Calculated properties

## ordered InP0.4As0.4Sb0.2 (Cm, No. 8), Mg atom occupying an In lattice site (next to 2 As and 2 P), 1/15 substitution
hybrid DFT (HSE06) results
substitution energy: 0.0 eV

## In2GaAl3Sb6 (Pm, No. 6), neutral O interstitial defect, 24 atoms per supercell
DFT (r2SCAN) results
largest shift of a host atom: 0.523 Å

## MoWS2Te2 (P-6m2)
rev-vdW-DF2 results
lattice constant a: 3.334 Å
lattice constant c: 13.30 Å

## WSTe, In atom occupying a W lattice site (6-fold site) in a sheet, 1/12 substitution
HLE16 results
work function: 6.1 eV

## BaPtAuBi2 (P21/m, No. 11), (100) surface, 10.0 Å thick film
BLYP results
remark: doubtful: it includes the strain energy of another functional's geometry
surface energy: 0.2 J/m2

## RhCu5Al6 (Cmmm, No. 65), (010) surface, 12.6 Å thick film
hybrid DFT (HSE06) results
work function: 4.7 eV

## KH2CoPO5 (Pmn21, No. 31)
DFT (PBEsol) results
remark: doubtful
computed widest gap near the Fermi level: 0.905 eV

## La2Au4Ag3 (Fmmm, No. 69), (001) surface, 14.5 Å thick film
HSE12 results
computed band gap: 0.0 eV

## GaAl2B2P2N3 (Cm)
DFT (PBEsol) results
energy of formation: -0.5 eV/atom

## ordered Mg0.5Zn0.5Ga2O4 (R3m, No. 160), Ge atom occupying a Ga lattice site (4-fold site), 1/16 substitution
DFT (r2SCAN) results
lattice constant a: 5.887 Å
lattice constant c: 14.41 Å
mean distance from the doped site to its 4 nearest neighbours: 1.889 Å
change in volume per atom: 0.822 %

## Sc3GeN2 (P63/mmc, No. 194), C atom occupying a N lattice site, 1/12 substitution
DFT (r2SCAN) results
density of states within about 0.4 eV of the Fermi level: 0.212 states/eV per atom

## Fe3Co2Pt4Ni (Pmm2, No. 25)
DFT (PBEsol) results
density of states within about 0.4 eV of the Fermi level: 0.964 states/eV per atom
spin polarisation near the Fermi level: -44.95 %
largest spin moment on one atom: 2.894 μB